Computed values

Within B3LYP-D4/C-PCM, the second transition state in the aqueous cleavage of the Si-O bond of Si(OH)2(O⁻)-OSiH3 (a cluster model of SiO2 in an alkali) by HF with H3O⁺ (3 further explicit waters, etchant at 1 mol/L, its parts already together, associative path; at this point: H transfer) is found to have a Si-O bond distance (bond to the leaving group) of 1.894 Å and an imaginary-mode frequency ν_i (magnitude) of 470 cm-1.
Within B3LYP-D4/C-PCM, the Si(OH)₃-OSiH₃ cluster model of SiO₂ at the second transition state of H₃PO₄-mediated Si–O bond hydrolysis in water (3 further explicit waters, etchant at 1 mol/L, associative path; at this point: H transfer) is found to have a Si-O bond distance (bond to the leaving group) of 1.744 Å and an imaginary-mode frequency ν_i (magnitude) of 531 cm-1.
Within B3LYP-D4/C-PCM, the fourth transition state in the aqueous cleavage of the Si-O bond of SiF3-OB(OH)3⁻ (a cluster model of borosilicate glass) by F⁻ (3 further explicit waters, etchant at 1 mol/L, associative path; at this point: Si-O breaks) (remark: continuum solvation is poor at so high a charge) is found to have a Si-O bond distance (bond to the leaving group) of 2.796 Å and an imaginary-mode frequency ν_i (magnitude) of 65 cm-1.
Within B3LYP-D4/C-PCM, the third transition state in the aqueous cleavage of the Si-O bond of Si(OH)3-OSi(OH)3 (a cluster model of SiO2) by HF2⁻ (3 further explicit waters, etchant at 1 mol/L, associative path; at this point: Si-O breaks) is found to have a Si-O bond distance (bond to the leaving group) of 2.283 Å and an imaginary-mode frequency ν_i (magnitude) of 117 cm-1.
Within B3LYP-D4/C-PCM, the first transition state for hydrolysis of the Si-O bond of the SiO₂ cluster model Si(OH)₃-OSi(OH)₃ in aqueous solution (no further explicit waters, etchant at 1 mol/L, associative path; at this point: Si-O forms) is found to have a Si-O bond distance (bond to the leaving group) of 1.715 Å, an imaginary-mode frequency ν_i (magnitude) of 75 cm-1, a forming Si–O bond distance of 1.901 Å and an entering group–reaction centre–leaving group angle of 84 degrees.
the second intermediate in the aqueous cleavage of the Si-O bond of Si(OH)2F-OSi(OH)3 (a cluster model of SiO2) by water (helped by NH3) (3 further explicit waters, etchant at 1 mol/L, associative path; at this point: adduct) was studied in B3LYP-D4/C-PCM, where its Si-O bond distance (bond to the leaving group) equals 1.746 Å.
Within ωB97X-D3(BJ), the reactant complex of the gas-phase reaction CH3CH2OH + Si(OH)3(Si(OH)3) → SiH(OH)3 + Si(OH)3(OCH2CH3) (singlet; second reactant: a molecular model of an oxygen vacancy, which is an Si-Si bond; surface modeled: silica) is found to have a r_Si–O (bond formed during the reaction) of 3.59 Å and a MBO of the Si–O bond that forms in the reaction of 0.02.
Within B3LYP-D4/C-PCM, the third intermediate in the aqueous cleavage of the Si-O bond of SiF3-OH by water (3 further explicit waters, in pure water, associative path; at this point: adduct) is found to have a Si-O bond distance (bond to the leaving group) of 1.725 Å.
gaseous Si(OMe) (name: methoxosilicon) was studied in ωB97X-D3(BJ), where its internuclear separation R(Si–O) equals 1.638 Å.
the third transition state in the aqueous cleavage of the Si-O bond of SiF2-O in the ring SiF2O(SiH2O)3 (a cluster model of SiO2) by water (helped by H3PO4) (3 further explicit waters, etchant at 1 mol/L, associative path; at this point: Si-O breaks and 2 H transfers) was studied in B3LYP-D4/C-PCM, where its Si-O bond distance (bond to the leaving group) equals 1.873 Å and its imaginary-mode frequency ν_i (magnitude) equals 591 cm-1.
Within B3LYP-D4/C-PCM, the third transition state in the aqueous cleavage of the Si-O bond of SiF3-OSi(OSiH3)3 (a cluster model of SiO2) by F⁻ (3 further explicit waters, etchant at 1 mol/L, associative path; at this point: 3 H transfers) is found to have a Si-O bond distance (bond to the leaving group) of 1.821 Å and an imaginary-mode frequency ν_i (magnitude) of 343 cm-1.
the intermediate in the aqueous cleavage of the Si-O bond of SiF3-OSi(OH)3 (a cluster model of SiO2) by water (helped by F⁻) (3 further explicit waters, etchant at 1 mol/L, associative path; at this point: adduct) was studied in B3LYP-D4/C-PCM, where its Si-O bond distance (bond to the leaving group) equals 1.658 Å.
Within B3LYP-D4/C-PCM, the second intermediate in the aqueous cleavage of the Si-O bond of Si(OSiH3)2F-OSiH3 (a cluster model of SiO2) by water (helped by NH3) (3 further explicit waters, etchant at 1 mol/L, associative path; at this point: adduct) is found to have a Si-O bond distance (bond to the leaving group) of 1.650 Å.
the intermediate in the aqueous cleavage of the Si-O bond of Si(OH)3-OSiH3 (a cluster model of SiO2) by acetic acid (3 further explicit waters, etchant at 1 mol/L, associative path; at this point: adduct) was studied in B3LYP-D4/C-PCM, where its Si-O bond distance (bond to the leaving group) equals 1.745 Å.
Within B3LYP-D4/C-PCM, the intermediate in the aqueous cleavage of the Si-O bond of SiF2-O in the ring SiF2O(SiH2O)4 (a cluster model of SiO2) by HF (3 further explicit waters, etchant at 1 mol/L, associative path; at this point: adduct) is found to have a Si-O bond distance (bond to the leaving group) of 1.658 Å.